Simulation summary

compound  space group  case  theory  remark  result
TiO<sub>2</sub> in the rutile structure  -  single-domain (111) film, +0.5% epitaxial strain, C2/c phase, parent rutile axes a ≤ b, T = 0 K, fixed strain  r2SCAN+rVV10 with PBEsol's Born charges and ε∞  this method missed its lab check; its symmetry isn't settled; undoped rutile TiO2 comes out much too soft  ⟨ε<sub>s</sub>⟩ 363; out-of-plane static dielectric constant 353; static dielectric constant along a 284; zero-frequency dielectric constant for E ∥ b 284; static ε<sub>r</sub> along c 520
β-Si3N4  P63/m  Al on Si's site next to C on Si's site, charge 0, spin 1/2, about C1 symmetry, nucleus: Si with 4 N at 1.72 to 1.74 Å, 1.72 Å from the atom with the most spin, the higher in isotropic coupling's size of 2 such  PBEsol on HSE06 geometries  -  spin density integrated over the atom's Voronoi cell 0.009 electrons
non-crystalline HfO<sub>2</sub> confined between the (001) faces of two TiN electrodes  -  O atom (bonded to 1 Al at 1.84 Å and 2 Hf at 2.01 to 2.15 Å; bonded to the added Al; 4.4 Å into the amorphous HfO2 from the electrode's outer plane) at Al on N's site (2.6 Å into the amorphous HfO2 from the electrode's outer plane) in a stack  LAK ΔSCF on r2SCAN geometries  atoms' shifts narrowly missed their lab check; one small model of the interface; the stack has a lower, rebuilt form; includes a wider rearrangement of the stack; atoms move off their sites  O 1s BE shift vs. the same atom without the defect 1.20 eV
amorphous SiO<sub>2</sub> surface with 4.1 fluorine atoms per square nanometer  -  etch step (*O)2SiF2 + CF4(g) → (*O)SiF3 + *OCF3 (CF4 breaking the Si-O back bond), Si center, neighbors before reaction F (1.56 Å), F (1.58 Å), O (1.60 Å) and O (1.61 Å), scission of the 1.61 Å bond, 1.45 nm² cell  HSE06-D3(BJ)//r2SCAN+rVV10  one edge is a state of the slab's back; one patch of a glass that a learned potential made; one site of one small amorphous model; the surface is metastable, as it has a lower form  theoretical E<sub>gap</sub> (thin slab, incl. surface states, before reaction) 7.63 eV; vacuum-aligned HOMO level of the starting slab -9.82 eV; vacuum-aligned LUMO level of the starting slab -2.19 eV; theoretical thin-slab energy gap at the reaction saddle point, taking surface states into account 3.82 eV; theoretical gap between the highest occupied and lowest unoccupied levels of the thin slab with adsorbed products, including surface states 7.65 eV
Sc at the Σ9 (221)[1-10] symmetric tilt grain boundary in fcc Cu  -  substituting on the most compressed Cu site, one solute atom per 0.77 nm²  DFT-r2SCAN  this method missed its lab check  segregation energy relative to a substitutional site in bulk Cu (negative = favorable segregation) 0.07 eV
D022 Al3Ti(112) with one adsorbed N atom per cell  -  110 Å² surface cell  r2SCAN + Boltzmann transport  this method missed its lab check on pure metals  1 − p, with p the Fuchs specularity parameter (0 for specular reflection) 0.864; surface-scattering contribution to the resistivity–thickness product per surface, thick-film limit, averaged over current directions 21.80 μΩ cm nm; surface-scattering contribution to the resistivity–thickness product per surface, thick-film limit, current along [11-1] 25.56 μΩ cm nm; surface-scattering contribution to the resistivity–thickness product per surface, thick-film limit, current along [1-10] 18.05 μΩ cm nm; diffuse electron scattering cross section per defect 19.2 Å²; surface-defect resistivity increase times thickness, referred to the clean surface, per 1 nm⁻² of defects 4.85 μΩ cm nm
amorphous oxide with a metal composition of In:Ga:Zn = 5:1:6  -  O atom (bonded to 1 In and 2 Zn; 3.16 Å from the defect) at interstitial H (charge -1; as a hydroxyl; nearest metals Zn at 2.5 Å, In at 2.6 Å, In at 2.6 Å, Ga at 2.7 Å and Zn at 2.9 Å)  DFT-r2SCAN  such values missed their lab check; a learned potential made the glass; it may ionize in a larger cell; metals trap two of the electrons, and in HSE06 such forms are almost never as stable as charge +1  ¹⁷O QCC (C_Q) 5.29 MHz; electric field gradient asymmetry parameter 0.13
W(001)/orthorhombic Hf<sub>0.5</sub>Zr<sub>0.5</sub>O<sub>2</sub>/W(001) stack with 6.0 extra O atoms per nm²  -  W atom (bonded to 1 O at 2.16 Å and 10 W at 2.73 to 3.28 Å; bonded to the added O; 3.1 Å into the electrode from the electrode's outer plane that the polarization points towards) at interstitial O (3.0 Å into the electrode from the electrode's outer plane that the polarization points towards) in a stack  PBEsol ΔSCF on r2SCAN geometries  atoms' shifts narrowly missed their lab check; one small model of the interface; the stack has a lower, rebuilt form  W 4f7/2 XPS peak position in binding energy (E<sub>F</sub> = 0, calibrated to one measured peak) 31.39 eV; ΔE<sub>B</sub>(W 4f) relative to the electrode-interior average without the defect 0.34 eV; initial-state contribution to the W 4f core-level shift relative to the mean line position inside the electrode without the defect 0.41 eV; final-state (FS) part of the tungsten 4f photoemission shift from the average line inside the electrode before the defect is introduced -0.07 eV